DFT results

Within HSE06, niobium at a substitutional site in Si-I (lowest-energy configuration for each charge state) is found to have an isotropic elastic dipole in charge state -1 with the Fermi level at the VBM (positive for lattice expansion) of 6.1 eV. Within HSE06, an arsenic interstitial defect in ordered GeSe$_{0.75}$S$_{0.25}$ [No. 2] (ordered structure, atoms exchanged with the bulk elements) (remark: a lower state may be missing; not checked against measurements) is found to have a defect formation energy at mid-gap of 1.40 eV, a favoured charge state with the Fermi energy at the middle of the band gap of -1 e, an E$_f$(q = +3, E$_F$ = E$_{VBM}$) of 1.20 eV, an E$_f$(q = +1, E$_F$ = E$_{VBM}$) of 1.60 eV and an E$_f$(q = -1, E$_F$ = E$_{VBM}$) of 2.13 eV. Within HSE06, Al-for-Hf substitution in a monoclinic HfO$_2$(010) stack with TiN(001) electrodes on both sides (interface #1, 8.5 Å from the electrode's outermost atomic layer, in the monoclinic phase of HfO$_2$, CN = 7 (O), 9.4×10¹³/cm²) (remark: one site in one model; a hybrid's energy for a metal is a doubtful reference; not checked against measurements) is found to have a defect formation energy, Fermi level at that of the electrode, fcc Al and hcp Hf references of 1.51 eV. Within ωB97M-V/C-PCM//B3LYP-D4, the aqueous cleavage of the In-O bond of In(OH)2(H2O)-OZn(OH)(H2O)2 (a cluster model of an oxide of In, Ga, Zn or Sn, such as IGZO or ITO) by H3PO4 (3 further explicit waters, etchant at 1 mol/L, a path on which the metal first binds the new group) (remark: this method missed its lab check; in ωB97M-V/SMD it lies below a neighboring minimum, so is no barrier from that side; includes the metal's uptake of water; the metal may hold too few waters; forms with a further bridge, which can be much lower, were left out) is found to have a Gibbs energy ΔG of transition state 2 (transfer of hydrogen) relative to the infinitely separated reactants at 25 °C of -55.5 kJ mol⁻¹. Within harmonic transition-state theory on optB88-vdW//rev-vdW-DF2, the elementary step Ir(CH$_2$CHCH$_2$)(CO)$_3$* → Ir(CO)$_3$* + CH$_2$CHCH$_2$* on IrAl(110) with mixed Al/Ir termination (remark: the same calculation in rev-vdW-DF2 missed its lab check on barriers) is found to have a decadic logarithm of the forward rate coefficient in s⁻¹ at 200 °C of 10.3, a decadic logarithm of the forward rate coefficient in s⁻¹ at 300 °C of 10.9, a decadic logarithm of the forward rate coefficient in s⁻¹ at 400 °C of 11.4, a base-10 logarithm of the per-site reverse rate constant in s⁻¹ at 300 °C and unit coverages of 6.3 and a base-10 logarithm of the reactive sticking coefficient at 300 °C of 0.0. Within ωB97M-V//ωB97X-D3(BJ), the gas-phase dissociation Si(NH2)2⁺ → Si(NH2)⁺ + NH2 (remark: not checked against measurements) is found to have a D(0 K) of 2.68 eV. Within scalar-relativistic PBE0, an isolated Os⁰–Pb⁰ atom pair (most stable electronic state found within the spin-unrestricted approach) (remark: unlike r2SCAN's) is found to have a net number of unpaired electrons at 0.5 Å of 0.00. A Zn atom (bonded to 4 O; to 5 O without the defect; 2.39 Å from the defect) at an O vacancy (charge +2; the missing O was bonded to 2 In and 2 Zn; nearest metals Zn at 2.2 Å, Zn at 2.4 Å, In at 2.5 Å, In at 2.7 Å and Ga at 2.9 Å) in amorphous In-Ga-Zn-O (In:Ga:Zn = 2:1:1) was studied in r²SCAN (remark: such values missed their lab check; a learned potential made the glass; includes a lasting rearrangement of the glass), where its C_Q (e²qQ/h) of ⁶⁷Zn equals 41.8 MHz and its quadrupole asymmetry parameter η equals 0.80. the reaction Ta((CH3)3CN)(N(CH3)2)3(NH)* + H* → Ta((CH3)3CN)(N(CH3)2)2(NH)* + HN(CH3)2* on N-terminated ε-TaN(10-11) was studied in harmonic transition-state theory on optB88-vdW//rev-vdW-DF2 (remark: the same calculation in rev-vdW-DF2 missed its lab check on barriers; a much lower path may exist), where its log10 k$_{fwd}$ (s⁻¹ per site, unit coverages) at 200 °C equals -14.2, its log10 k$_{fwd}$ (s⁻¹ per site, unit coverages) at 300 °C equals -9.3, its log10 k$_{fwd}$ (s⁻¹ per site, unit coverages) at 400 °C equals -5.9 and its base-10 logarithm of the per-site reverse rate constant in s⁻¹ at 300 °C and unit coverages equals -14.6. interstitial O in amorphous In-Ga-Zn oxide (In:Ga:Zn = 2:3:1) (at a site where it rests at charge 0 as a peroxide ion, with O bonded to Ga at 1.94 Å, In at 2.12 Å, and O bonded to Ga at 2.00 Å, In at 2.61 Å) was studied in HSE06 (relaxed in HSE06) (remark: a learned potential made the glass; not checked against measurements, and a related check on crystals missed; the RPA puts such levels lower in energy; one site in one model; includes a lasting rearrangement of the glass), where its (2−/0) transition level below the conduction band equals 1.50 eV. a free-standing (111) film of 5 cation layers cut from polar orthorhombic (Pca21) Hf0.5Zr0.5O2 (polar axis c, Hf and Zr in alternate planes, with 1 NH3 taken up on each face per 45 Å² cell) was studied in r²SCAN on r²SCAN+rVV10 geometries (remark: not checked against measurements; includes the effect of the field from its faces' net charge), where its slab energy in excess of the bulk crystal and free NH$_3$ at 0 K, divided by the total area of both surfaces equals 0.948 J/m2, its relative energy (references: bulk monoclinic P21/c and free NH$_3$, 0 K) equals 323.1 meV per cation and its mean NH$_3$ uptake energy per molecule, relative to the adsorbate-free film (negative if downhill) equals -1.320 eV. An O atom (bonded to 4 Ga; 2.98 Å from the defect) at an O vacancy holding one H (charge -1; as H on metal; the missing O was bonded to 2 Ga and 1 Zn; nearest metals Ga at 1.2 Å, Ga at 1.8 Å, Zn at 2.5 Å, Ga at 3.3 Å and Ga at 3.3 Å) in non-crystalline Ga-Zn oxide of metal composition Ga:Zn = 5:1 was studied in HSE06 on r²SCAN geometries (remark: such values missed their lab check; a learned potential made the glass; metals trap two of the electrons, and in HSE06 such forms are almost never as stable as charge +1), where its ¹⁷O QCC (C_Q) equals 2.19 MHz. An O atom (bonded to 1 In, 1 Ga and 2 Zn; to 2 In and 2 Zn without the defect; 3.47 Å from the defect) at an O vacancy holding one H (charge +1; as H on metal; the missing O was bonded to 1 In, 1 Ga and 2 Zn; nearest metals Ga at 1.9 Å, Zn at 2.0 Å, In at 2.1 Å, Zn at 2.6 Å and Ga at 3.5 Å) in amorphous InGaZnO4 (cooled at 270 K/ps) was studied in HSE06 on r²SCAN geometries (remark: such values missed their lab check; a learned potential made the glass), where its ¹⁷O QCC (C_Q) equals -1.96 MHz. pseudomorphic Zn on Au(100) was studied in rev-vdW-DF2 (remark: the same calculation in r2SCAN+rVV10 missed its lab check on wetting), where its energy per atom to add ML 1, referenced to strain-free bulk metal (negative if wetting) equals -0.17 eV, its ΔE$_f$ (ML 2) per atom vs. unstrained bulk metal equals -0.04 eV, its ΔE$_f$ (ML 3) per atom vs. unstrained bulk metal equals 0.02 eV, its areal energy cost of depositing the first monolayer from the bulk metal (negative if favorable) equals -0.32 J/m2, its per-atom atomization energy of the first adsorbed monolayer, to free atoms and the bare substrate equals 1.28 eV and its energy of the substrate-capped first monolayer relative to the uncapped overlayer, per film atom equals -0.42 eV. ZrN [Fm-3m] (in shear on (111) along [11-2], other stresses relaxed) was studied in r²SCAN, where its τ$_{true}$(γ = 1.4%) equals 2.43 GPa, its τ$_{true}$(γ = 3.5%) equals 6.15 GPa, its τ$_{true}$(γ = 7%) equals 12.5 GPa, its τ$_{true}$(γ = 10.5%) equals 18.4 GPa, its τ$_{true}$(γ = 14%) equals 23.8 GPa and its τ$_{true}$(γ = 17.5%) equals 28.3 GPa. An O atom (bonded to 3 Ga at 1.89 to 1.93 Å) in amorphous In-Ga-Zn-O (In:Ga:Zn = 1:4:1) (non-defective cell, melt-quench realization 1) was studied in HSE06 on r²SCAN geometries (remark: such values missed their lab check; a learned potential made the glass), where its ¹⁷O QCC (C_Q) equals 6.79 MHz. An O atom (bonded to 1 Ga and 3 Zn; 2.77 Å from the defect) at interstitial H (charge +1; as a hydroxyl; nearest metals Ga at 2.4 Å, Zn at 2.5 Å, Zn at 2.6 Å, Zn at 2.8 Å and Ga at 2.9 Å) in amorphous In-Ga-Zn oxide (In:Ga:Zn = 1:1:2) was studied in HSE06 on r²SCAN geometries (remark: such values missed their lab check; a learned potential made the glass), where its ¹⁷O QCC (C_Q) equals -3.24 MHz. Within PBEsol + Boltzmann transport with a constant mean free path, ZrTi$_2$Ga$_4$ [No. 139] (r2SCAN-relaxed structure) (remark: the same calculation in r2SCAN missed its lab check; so anisotropic that a polycrystal's value can lie far from the mean) is found to have a 295 K ordinary Hall coeff. (low field, B along a, − for electrons, + for holes) of 3.10 ×10⁻¹⁰ m³/C, an initial slope dρ_H/dB of the ordinary Hall resistivity at 295 K for B ∥ c (negative if electron-like) of 1.44 ×10⁻¹⁰ m³/C and an orientationally averaged weak-field ordinary Hall coefficient at 295 K of 2.54 ×10⁻¹⁰ m³/C. O_S in free-standing monolayer Janus 2H-WSSe was studied in r²SCAN+rVV10, where its preferred charge state when the Fermi level lies at the middle of the band gap equals 0.00 e. Within r²SCAN+rVV10, the short-circuited MoN/wz-GaN/MoN heterostructure (Mo-terminated electrodes, all layers (0001)-oriented) (8 cation planes thick, NiAs-type MoN strained to fit the film, single domain) (remark: not checked against measurements; an interface reacted; carriers spilled into the film in r2SCAN+rVV10, so barriers and fields reflect a pinned band edge, not the interface) is found to have a zero-field P$_z$ of the mid-film structure (layered hexagonal reference) of 135.3 μC cm⁻² and an electric displacement at the centre of the film of 137.0 μC cm⁻². Within B2GP-PLYP-D3(BJ)//ωB97X-D3(BJ), the gas-phase dissociation InMe(SH) → InMe + SH (remark: not checked against measurements) is found to have a bond cleavage energy at 0 K of 1.79 eV. Within r²SCAN+rVV10, the reaction Si-N + HBr → Si-Br + H-N of one molecule with one Si-N bond in hydrogenated amorphous silicon carbonitride (SiCN:H) with 39% H (modelled as Si36N22C28H54) (at one 1.77 Å bond picked as typical, with the attacked Si bonded to 1 N and 3 C, and the leaving N to 3 Si at angles of 113° and 119° to the bond, in the product) (remark: the glass is a bond-switching model) is found to have a Bader charge on the attacked Si atom of 2.65 e, a q$_{Bader}$(leaving N) of -2.01 e, a Bader effective charge of the Br atom originating from the molecule of -0.68 e and a net Bader charge on the transferring H of 0.44 e. Interstitial As in zinc-blende AlP [F-43m] was studied in DD-RSH-CAM (remark: a lower state may be missing; this method missed its lab check), where its lowest thermodynamically stable charge state equals -1 e. Within optB88-vdW//r²SCAN+rVV10, the reaction Mo(PhEt)2 → Mo(PhEt)* + PhEt* (Mo(PhEt)2 = bis(ethylbenzene)molybdenum) at a full inhibitor layer of butanethiol (bound by BuSH → C4H9S* + ½ H2; 5.6 per nm²), less one molecule per cell, on clean TiN(100) (simulation cell cross-section 1.78 nm²) (remark: not checked against measurements; from a constrained structure, not a true saddle; its electronic state is in doubt; the inhibitors move aside, over an unknown barrier; the reference layer relaxed to a lower form) is found to have an E$_{TS}$ − E$_{IS}$, with the adsorbed state as initial state (IS) of 8.34 eV.